formula, symmetry, system, theory, remark, avg. distance from Ni to its 8 NNs [Å]
NiMnZr8, C2/m, periodic 1/1 multilayer, DFT-r2SCAN, "doubtful: the cells may differ in a second way, such as a distortion that only some of them made, so their differences needn't come from the stated change", 2.782